DFT results

reaction Ru(chd)(CO)3* → Ru(cyclo[CH2CHCHCHCHCH])(CO)3* + H* on Al-terminated RuAl(100), chd: 1,3-cyclohexadiene by harmonic transition-state theory on r²SCAN+rVV10//rev-vdW-DF2 (remark: the same calculation in rev-vdW-DF2 missed its lab check on barriers; the barrier may be too low, as DFT didn't follow the whole path) -> log10 of the backward rate constant in s⁻¹ (300 °C, per site at unit coverages) 4.9, log10 of the reaction probability per collision from the gas (300 °C) -0.4
reaction Cu(C2H5)* + H* → Cu* + C2H6* on Al-terminated θ-CuAl2(001) by harmonic transition-state theory on r²SCAN+rVV10//rev-vdW-DF2 (remark: the same calculation in rev-vdW-DF2 missed its lab check on barriers; the surface itself rearranges) -> log10 of the backward rate constant in s⁻¹ (300 °C, per site at unit coverages) 3.0
splitting of SiH2OC(CH3)(CHC(CH3)(O))* on Ru(10-11) into co-product adsorbates acetylacetonate (acac*) and SiH2*, acac: acetylacetonate by harmonic transition-state theory on rev-vdW-DF2 (remark: this method missed its lab check on barriers; the barrier may be too low, as DFT didn't follow the whole path; a reactant or product has no intact minimum) -> log10 of the backward rate constant in s⁻¹ (300 °C, per site at unit coverages) 6.3
bond scission in Mo(NH3)F3* to give MoF3* and NH3* on a β-Mo2N(001) slab terminated by Mo and N atoms by harmonic transition-state theory on r²SCAN+rVV10//rev-vdW-DF2 (remark: the same calculation in rev-vdW-DF2 missed its lab check on barriers; the program warned about an electronic state; may include the slab's own magnetism) -> log10 of the backward rate constant in s⁻¹ (300 °C, per site at unit coverages) 6.2
reaction Ti(CH3)Cl3* + SiH3* → Ti(CH3)Cl2* + SiH3Cl* on Si-terminated C49-TiSi2(021) (axes a < c < b) by harmonic transition-state theory on RPBE//rev-vdW-DF2 (remark: the surface itself rearranges; the barrier may be too low, as DFT didn't follow the whole path; DFT didn't follow the whole path) -> log10 of the backward rate constant in s⁻¹ (300 °C, per site at unit coverages) 1.7
surface reaction TiCpCl3(ads) + Al(CH3)2Cl(ads) → TiCpCl2(ads) + Al(CH3)2Cl2(ads) on Al-terminated γ-TiAl(110) by harmonic transition-state theory on optB88-vdW//rev-vdW-DF2 (remark: the same calculation in rev-vdW-DF2 missed its lab check on barriers; the program warned about an electronic state; only an estimate, as no saddle converged; further bonds break past the saddle) -> log10 of the backward rate constant in s⁻¹ (300 °C, per site at unit coverages) 2.3
decomposition of surface-bound CH3CH2CH3 to surface-bound CH3CH2CH2 and hydrogen adatom on Mo(321) by harmonic transition-state theory on RPBE//rev-vdW-DF2 -> log10 of the backward rate constant in s⁻¹ (300 °C, per site at unit coverages) 0.6, log10 of the reaction probability per collision from the gas (300 °C) -10.1
reaction HiPr-amd* → iPr-amd* + H* on Cu(111), HiPr-amd: N,N'-diisopropylacetamidine, iPr-amd: N,N'-diisopropylacetamidinate by harmonic transition-state theory on RPBE//rev-vdW-DF2 -> log10 of the backward rate constant in s⁻¹ (300 °C, per site at unit coverages) 6.8, log10 of the reaction probability per collision from the gas (300 °C) -20.5
I abstraction from adsorbed SiIOC(CH3)(CHC(CH3)(O)), giving SiOC(CH3)(CHC(CH3)(O))* + I*, on Co/Si-terminated CoSi(100) by harmonic transition-state theory on r²SCAN+rVV10//rev-vdW-DF2 (remark: the same calculation in rev-vdW-DF2 missed its lab check on barriers; the slab's lower magnetic state isn't used) -> log10 of the backward rate constant in s⁻¹ (300 °C, per site at unit coverages) 8.6
cleavage of chlorine from surface-bound SiClI3, with SiI3 and Cl both staying adsorbed, on tetragonal WSi2(112) terminated by silicon by harmonic transition-state theory on RPBE//rev-vdW-DF2 -> log10 of the backward rate constant in s⁻¹ (300 °C, per site at unit coverages) -2.8, log10 of the reaction probability per collision from the gas (300 °C) -8.9
SiBrI3* dissociation to SiBrI2* + I* over the hexagonal MoSi2(10-11) surface with Si termination by harmonic transition-state theory on RPBE//rev-vdW-DF2 (remark: the surface itself rearranges) -> log10 of the backward rate constant in s⁻¹ (300 °C, per site at unit coverages) 1.0
the reaction CH2* → CH* + H* on Ir(111) precovered with 3.9 C per nm², 1.03 nm² cell by harmonic transition-state theory on RPBE//rev-vdW-DF2 (remark: the layer rearranges into a lower form than its reference; the search may have missed a lower arrangement of the layer) -> log10 of the backward rate constant in s⁻¹ (300 °C, per site at unit coverages) 9.0
reaction CO* → C* + O* on Al/Ni-terminated NiAl(110) precovered with 8.5 CO per nm², cell cross-section 0.94 nm^2 by harmonic transition-state theory on RPBE//rev-vdW-DF2 (remark: the surface itself rearranges; the barrier may be too high, as the path starts above the reactants' lowest state; the saddle has no imaginary mode on a rigid slab; the saddle is mainly another motion than the bond's breaking) -> log10 of the backward rate constant in s⁻¹ (300 °C, per site at unit coverages) -3.8
surface reaction Si3H8* + I* → SiH3SiH2SiH2* + HI* on the Si-terminated Mo3Si(110) surface by harmonic transition-state theory on r²SCAN+rVV10//rev-vdW-DF2 (remark: the same calculation in rev-vdW-DF2 missed its lab check on barriers; an adsorbate has partly split) -> log10 of the backward rate constant in s⁻¹ (300 °C, per site at unit coverages) 9.6
the reaction CoH(PF3)* → Co(PF3)* + H* on Al/Co-terminated CoAl(110) by harmonic transition-state theory on rev-vdW-DF2 (remark: this method missed its lab check on barriers; the program warned about an electronic state) -> log10 of the backward rate constant in s⁻¹ (300 °C, per site at unit coverages) 10.7
reaction Al(CH3CH(CH2)CH3)* + H* → Al* + CH3CH(CH3)CH3* on Al-terminated Al3Ta(110) by harmonic transition-state theory on optB88-vdW//rev-vdW-DF2 (remark: the same calculation in rev-vdW-DF2 missed its lab check on barriers) -> log10 of the backward rate constant in s⁻¹ (300 °C, per site at unit coverages) -4.5
the reaction Ru(chd)(CO)3* → Ru(cyclo[CH2CHCHCHCHCH])(CO)3* + H* on Ru/Si-terminated CsCl-type RuSi(110), chd: 1,3-cyclohexadiene by harmonic transition-state theory on RPBE//rev-vdW-DF2 (remark: the barrier may be too low, as DFT didn't follow the whole path) -> log10 of the backward rate constant in s⁻¹ (300 °C, per site at unit coverages) 9.3, log10 of the reaction probability per collision from the gas (300 °C) -15.7
conversion of the ring species cyclo[CH2CH2CH2CH2CHCH]* to cyclo[CH2CH2CH2CHCHCH]* with release of H* onto Co(0001) by harmonic transition-state theory on RPBE//rev-vdW-DF2 -> log10 of the backward rate constant in s⁻¹ (300 °C, per site at unit coverages) 8.4, log10 of the reaction probability per collision from the gas (300 °C) -11.2
cyclo[C(CH2CH3)(SiI)CHCHCHCH](ad) → C2H5C5H4(ad) + SiI(ad) step on the Si termination of IrSi(011) (unit cell with b < a < c) by harmonic transition-state theory on rev-vdW-DF2 (remark: this method missed its lab check on barriers; an adsorbate has partly split) -> log10 of the backward rate constant in s⁻¹ (300 °C, per site at unit coverages) 5.5
SiF3I* ⟶ SiF2I* + F* at the Ni-terminated (100) facet of δ-phase Ni2Si (lattice constants b < a < c) by harmonic transition-state theory on r²SCAN+rVV10//rev-vdW-DF2 (remark: the same calculation in rev-vdW-DF2 missed its lab check on barriers; a bond is so stretched that an adsorbate may be little more than its pieces; DFT didn't follow the whole path) -> log10 of the backward rate constant in s⁻¹ (300 °C, per site at unit coverages) -1.5
reaction Rh(CH3C(O)CC(CH3)O)(acac)2* → Rh(acac)2* + CH3C(O)CC(CH3)O* on Al/Rh-terminated RhAl(110), acac: acetylacetonate by harmonic transition-state theory on optB88-vdW//rev-vdW-DF2 (remark: the same calculation in rev-vdW-DF2 missed its lab check on barriers; the barrier may be too low, as DFT didn't follow the whole path; the barrier may be far too high, as the path may not begin at the reactant's lowest pose; the saddle is mainly another motion than the bond's breaking) -> log10 of the backward rate constant in s⁻¹ (300 °C, per site at unit coverages) 6.6
the reaction SiClI2* → SiI2* + Cl* on Si-terminated MnP-type RhSi(011) (axes b < a < c) by harmonic transition-state theory on RPBE//rev-vdW-DF2 (remark: a reactant or product has no intact minimum) -> log10 of the backward rate constant in s⁻¹ (300 °C, per site at unit coverages) 5.8
breakdown of CCCC already adsorbed on Si-terminated NiSi2(111) into CCC* and adsorbed C by harmonic transition-state theory on optB88-vdW//rev-vdW-DF2 (remark: the same calculation in rev-vdW-DF2 missed its lab check on barriers; a much lower path may exist) -> log10 of the backward rate constant in s⁻¹ (300 °C, per site at unit coverages) 3.7
AlH(CH3)2Cl* + Ti(CH3)Cl2* → Ti(CH3)2Cl2* + AlH(CH3)Cl* step on the (110) surface of Al3Ti with Al termination by harmonic transition-state theory on r²SCAN+rVV10//rev-vdW-DF2 (remark: the same calculation in rev-vdW-DF2 missed its lab check on barriers) -> log10 of the backward rate constant in s⁻¹ (300 °C, per site at unit coverages) 4.7
reaction SiH2Cl2* → SiHCl2* + H* on Ni/Si-terminated NiSi(111) precovered with 1.9 acac per nm², 1.54 nm² cell, acac: acetylacetonate by harmonic transition-state theory on RPBE//rev-vdW-DF2 -> log10 of the backward rate constant in s⁻¹ (300 °C, per site at unit coverages) 3.3, log10 of the reaction probability per collision from the gas (300 °C, if the layer doesn't block it) -8.7
the reaction H2O* + I* → HI* + OH* on Si-terminated TaSi2(10-12) by harmonic transition-state theory on optB88-vdW//rev-vdW-DF2 (remark: the same calculation in rev-vdW-DF2 missed its lab check on barriers) -> log10 of the backward rate constant in s⁻¹ (300 °C, per site at unit coverages) 9.9
reaction Rh(cyclo[CH2CH2CHCHCH2CHCHCH])(Cp)* → Rh(Cp)* + cyclo[CH2CH2CHCHCH2CHCHCH]* on Rh(111) by harmonic transition-state theory on RPBE//rev-vdW-DF2 (remark: close to its periodic image, so may depend on the cell's size; DFT didn't follow the whole path; the saddle is mainly another motion than the bond's breaking) -> log10 of the backward rate constant in s⁻¹ (300 °C, per site at unit coverages) -5.5
the reaction Zn(C2H5)F* → ZnF* + C2H5* on W(110) by harmonic transition-state theory on r²SCAN+rVV10//rev-vdW-DF2 (remark: the same calculation in rev-vdW-DF2 missed its lab check on barriers; no saddle, as the path falls straight to the products; further bonds break past the saddle) -> log10 of the backward rate constant in s⁻¹ (300 °C, per site at unit coverages) 6.4, log10 of the reaction probability per collision from the gas (300 °C) 0.0
Ti(NH3)F4(ads) → Ti(NH3)F3(ads) + F(ads) on TiN(100) with mixed N/Ti termination by harmonic transition-state theory on r²SCAN+rVV10//rev-vdW-DF2 (remark: the same calculation in rev-vdW-DF2 missed its lab check on barriers; a lower minimum than the products' lies just after the saddle) -> log10 of the backward rate constant in s⁻¹ (300 °C, per site at unit coverages) 8.0